First-principles data

| compound | symmetry | theory | result | experiment |
|---|---|---|---|---|
| V₂Mo₂O₁₁ (vanadium molybdenum oxide) | #12 | r²SCAN+U | mass density 3.75 g/cm3; E_hull (compound itself excluded from the hull) 107 meV atom⁻¹; electronic density of states at the Fermi level N(EF) 0.10 per eV per atom | - |
| Hf2TiN | Immm | r2SCAN | mass density 10.72 g/cm3; E_hull (compound itself excluded from the hull) 60 meV atom⁻¹; E_coh 6.57 eV/atom; electronic density of states at the Fermi level N(EF) 0.45 per eV per atom | - |
| Y₃Te₄ (yttrium telluride) | #166 | r²SCAN+rVV10 | mass density 5.63 g/cm3; E_hull (compound itself excluded from the hull) 100 meV atom⁻¹; E_coh 4.87 eV/atom; electronic density of states at the Fermi level N(EF) 0.26 per eV per atom | - |
| t-zirconium oxide | - | r2SCAN | mass density 6.04 g/cm3 | density 6.16 g/cm³ (tetragonal) |
| MgTi₆N₈ (magnesium titanium nitride) | #225 | r2SCAN | mass density 4.80 g/cm3; E_hull (compound itself excluded from the hull) 111 meV atom⁻¹; E_coh 6.17 eV/atom; electronic density of states at the Fermi level N(EF) 0.16 per eV per atom | - |
| Zn10Ni3O16 | P2/m | r²SCAN+U | mass density 6.20 g/cm3; E_hull (compound itself excluded from the hull) 113 meV atom⁻¹ | - |
| MgScCN₃ | #11 | r2SCAN | mass density 3.08 g/cm3; E_coh 5.77 eV/atom | - |
| Re₂Si₃ (rhenium silicide) | #139 | vdW-DF-cx | mass density 11.62 g/cm3; E_hull (compound itself excluded from the hull) 60 meV atom⁻¹; electronic density of states at the Fermi level N(EF) 0.19 per eV per atom | - |
| GdAgTi₂O₆ (gadolinium silver titanium oxide) | #36 | r2SCAN | mass density 6.54 g/cm3; E_hull (compound itself excluded from the hull) 47 meV atom⁻¹; E_coh 6.29 eV/atom | - |
| Sc₂MgB₆ (scandium magnesium boride) | #191 | r2SCAN | mass density 3.34 g/cm3; E_coh 5.88 eV/atom; electronic density of states at the Fermi level N(EF) 0.177 per eV per atom | - |
| intermetallic InSn | #123 | r²SCAN+rVV10 | mass density 7.40 g/cm3; E_hull (compound itself excluded from the hull) 90 meV atom⁻¹; E_coh 2.97 eV/atom; electronic density of states at the Fermi level N(EF) 0.47 per eV per atom | - |
| Bi₃Al₅O₁₂ (bismuth aluminum oxide) | #230 | r2SCAN | mass density 6.86 g/cm3; E_hull (compound itself excluded from the hull) 59 meV atom⁻¹; E_coh 5.46 eV/atom | - |
| MgCdZnAs₂ (magnesium cadmium zinc arsenide) | #156 | r2SCAN | mass density 5.58 g/cm3; E_hull (compound itself excluded from the hull) 54 meV atom⁻¹; E_coh 2.35 eV/atom | - |
| Ta₂O₉Se₂ | #12 | r²SCAN+D4 | mass density 5.37 g/cm3; E_hull (compound itself excluded from the hull) 17 meV atom⁻¹ | - |
| Sc3C2 | P-3m1 | r²SCAN+D4 | mass density 3.21 g/cm3; electronic density of states at the Fermi level N(EF) 0.343 per eV per atom | - |
| SnZnTeO₆ | #102 | r2SCAN | mass density 6.59 g/cm3; E_hull (compound itself excluded from the hull) -22 meV atom⁻¹; E_coh 4.15 eV/atom | - |